Calculations on BaZrO3(110) [Pm-3m] on top of BaSnO3(110) [Pm-3m], lattice match 2 with r2SCAN+rVV10 with HSE06 band edges yield a valence offset (film less substrate) of 0.196 eV and a conduction offset (film less substrate) of 2.29 eV.
Calculations on HfTa5Ni6Al6 [Cm] with DFT (r2SCAN) yield a bulk modulus of 191 GPa.
With r2SCAN+rVV10 with HSE06 band edges, we obtain for PtTe2 on WS2 an electron barrier from the lower sheet into the upper of -0.140 eV.
With DFT (r2SCAN), we obtain for InSnTe2 [P4/mmm] a shear modulus of 18 GPa and a Young's modulus of 48 GPa.
Calculations on Ti2WB2 [No. 65] with DFT (r2SCAN) yield a bulk modulus of 235 GPa.
With r2SCAN+rVV10 with HSE06 band edges, we obtain for TiRe(110) [Pm-3m] on top of ZrO2(100) [P4_2/nmc] (remark: this method failed a lab check: a barrier's change between two metals on one substrate) an electron barrier of 1.26 eV and a hole barrier of 4.43 eV.
Calculations on CoB [No. 141] with DFT (r2SCAN) yield a formation energy of -0.25 eV per atom.
With r2SCAN+rVV10 with HSE06 band edges, we obtain for Ti(10-11) [P6_3/mmc] on top of ZnGa2Se4(100) [I-4] (remark: this method failed a lab check: a barrier's change between two metals on one substrate) an electron barrier of 0.802 eV and a hole barrier of 1.63 eV.
Calculations on C2/m Pt3Si(110) on P21/c ZrO2(110) with r2SCAN+rVV10 yield a shortest distance across of 1.69 Å and an interface dipole of 1.80 eV.
Calculations on the ZnCdSe (25% Zn)/Hg0.5625Cd0.0625Mg0.375Se interface on a (001) Zn0.25Cd0.75Se substrate with HSE06+SOC yield an electron barrier from the first layer into the second of -0.397 eV, a hole barrier from the first layer into the second of -0.0951 eV, a calculated first layer's gap of 1.54 eV and a calculated second layer's gap of 1.04 eV.
With r2SCAN+rVV10 with HSE06 band edges, we obtain for BaF2(110) [Fm-3m] on top of CuCrO2(1-102) [R-3m] a valence offset (film less substrate) of -3.26 eV and a conduction offset (film less substrate) of 2.31 eV.
With r2SCAN with HSE06 band edges, we obtain for the BeTe(110)–Er interface (remark: this method failed a lab check: a barrier's change between two contacts on one III–V crystal; this method failed a lab check: a barrier's change between two nitrides or other such compounds on Si or Ge; 4f levels left out) an electron barrier of 0.814 eV and a hole barrier of 1.59 eV.
With r2SCAN+rVV10 with HSE06 band edges, we obtain for AlInP2(112) [P-4m2] [zincblende (110)] on top of AlAs(110) [F-43m] a valence offset (film less substrate) of -0.0917 eV and a conduction offset (film less substrate) of 0.115 eV.
Calculations on the (111) surface of Zr3Re3OsBe2 [P4322] with DFT (r2SCAN) yield a surface energy of 2.73 J/m².
Calculations on a vertical SiH/HfNCl heterostructure of monolayers with r2SCAN+rVV10 with HSE06 band edges (remark: this method failed a lab check: barrier for holes) yield a hole barrier from the lower sheet into the upper of -1.91 eV.
Calculations on Al(111) on a rutile-type MgF2(101) substrate with r2SCAN+rVV10 (remark: this method failed a lab check: a work of adhesion's change between two substrates) yield a work of separation of 0.330 J/m², a work of adhesion (at most twice the metal's surface energy) of 0.333 J/m² and a contact angle of 133 degrees.